Computed values

compound	symmetry	system	method	remark	result
hexagonal V₂AlC	P6₃/mmc, No. 194	zinc at the aluminum position (Zn_Al)	r²SCAN	not checked against measurements	solution energy of Zn relative to bulk Zn and bulk Al 0.55 eV
m-ZrO₂	-	molybdenum at the zirconium position (MoZr), charge -1, spin 3/2, about C1 symmetry, nucleus: O with 2 Zr at 2.04 to 2.12 Å and 1 Mo at 2.12 Å, 2.12 Å from the atom with the most spin	r2SCAN on HSE06 geometries	-	oxygen-17 quadrupole coupling constant (QCC) -1.96 MHz; N↑ − N↓ in the atom's Voronoi cell 0.068 electrons
pristine surface of amorphous Al₂O₃	-	Si atom (in C3H9Si; bonded to 3 C, and to O of the surface) of reacted SiMe3Cl (split into C3H9Si (on O) and Cl (on Al)), adsorbate coverage of 0.90 per nm²	r2SCAN+rVV10	one small patch, and a learned potential made the glass; other products may be lower	bonded Si–C distance 1.86 Å; Si–O bond length to the surface 1.72 Å; height along the surface normal, measured from the adsorbate-free slab's topmost heavy atom 1.6 Å
Hf-O bond of Hf(OH)₃-OTi(OH)₃ (model cluster of doped or mixed HfO₂) cleaved in water by H₃PO₄	-	explicit solvation by 3 further H2O, 1 mol dm⁻³ etchant, mechanism in which the metal first coordinates the new ligand	PBE0-D3(BJ)/SMD//B3LYP-D4	this method missed its lab check; includes the metal's uptake of water; the metal may hold too few waters; forms with a further bridge, which can be much lower, were left out	ΔG of TS2 vs. separated reactants (H transfer, 25 °C) -56.4 kJ/mol; Gibbs free energy change at 25 °C from the separated reactants to the second intermediate, with the bond intact and a new non-water ligand on the metal center -82.1 kJ/mol; ΔG(TS3, Hf–O cleavage) vs. separated reactants at 25 °C -21.1 kJ/mol
the reaction Mo(N(CH3)2)4(NH3)* → Mo(N(CH3)2)4(NH2)* + H* on Mo/N-terminated β-Mo2N(001)	-	-	harmonic transition-state theory on RPBE//rev-vdW-DF2	the barrier may be far too high, as the path may not begin at the reactant's lowest pose; only an estimate, as no saddle converged	log10(kf/s⁻¹) at 200 °C 7.7; log10(kf/s⁻¹) at 300 °C 8.6; log10(kf/s⁻¹) at 400 °C 9.2; log10 of the reverse rate constant in s⁻¹ at 300 °C, per site at unit coverages -2.4
non-crystalline In-Zn oxide of metal composition In:Zn = 5:1	-	O atom (bonded to 3 In; 3.28 Å from the defect) at an O vacancy holding one H (charge +1; as H on metal; the missing O was bonded to 4 In; nearest metals In at 2.0 Å, In at 2.4 Å, In at 2.5 Å, In at 2.7 Å and Zn at 3.1 Å)	r²SCAN	such values missed their lab check; a learned potential made the glass	¹⁷O quadrupole coupling constant (C_Q) 5.03 MHz; EFG tensor asymmetry 0.71
the gas-phase protolysis Ru(OH)2Cl2 + H2O → Ru(OH)3Cl + HCl	-	-	ωB97X-D3(BJ)	-	change in entropy from reactants to products at 298 K and 1 bar -21.7 J/(mol K); change in zero-point energy on reaction -2.9 kJ/mol
R3m-structured InGaZnO₄ with 4.9×10²⁰ H atoms per cubic centimeter in place of 1% of its O atoms	-	Ga and Zn each in their own layers, supercell of neutral dopants, dopant site with 1 Ga and 3 Zn nearest neighbors, lattice constants from undoped r2SCAN, SOC not included	r²SCAN	the same calculation in HSE06 missed its lab check	Fermi level position above the VBM 2.557 eV; shift of the absorption edge to higher energy 0.815 eV; electron Drude effective mass 0.380 m_e; bare plasma energy 1.33 eV
wurtzite AlN	P63mc	Ge on Al's site next to a vacancy of Al, charge -1, spin 1/2, about Cs symmetry	HSE06	-	summed spin population Σρ(Al) 0.00 electrons; summed spin population Σρ(Ge) 0.00 electrons; summed spin population Σρ(N) 1.00 electrons
a free-standing (101) film of 6 cation layers cut from tetragonal (P42/nmc) Hf0.5Zr0.5O2	-	indexed on a 3.6 × 3.6 × 5.2 Å cell, Hf and Zr in alternate planes, with 2 H2O taken up on each face, doped with 1 Si for Hf per 45 Å² cell, dopants in the outermost cation layer at the face with the higher vacuum level before doping	r2SCAN+rVV10	not checked against measurements	Si substitution energy referenced to α-cristobalite (taken up) and monoclinic HfO₂ (given off) 0.321 eV per Si
gaseous ZrH(vinyl)3	-	name: hydridotrivinylzirconium	binary-encounter-Bethe (BEB) theory on G0W0 levels//ωB97X-D3(BJ)	not checked against measurements	total cross section for ionization by electron impact at 10 eV 0.247 Å²; total cross section for ionization by electron impact at 12 eV 2.02 Å²; total cross section for ionization by electron impact at 15 eV 4.95 Å²; total cross section for ionization by electron impact at 20 eV 9.83 Å²; total cross section for ionization by electron impact at 30 eV 16.4 Å²; total cross section for ionization by electron impact at 50 eV 21.3 Å²
amorphous GeSe	-	reaction Ge-Se + HF → Ge-F + H-Se of one molecule with one Ge-Se bond, at one 2.37 Å bond picked as typical, with the attacked Ge bonded to 2 Se and 2 Ge, and the leaving Se to 2 Ge at an angle of 107° to the bond	r2SCAN on r2SCAN+rVV10 geometries	not checked against measurements; a learned potential made the glass; other bonds change too	energy of the pre-reaction complex relative to the gas-phase molecule and the bare glass 0.42 eV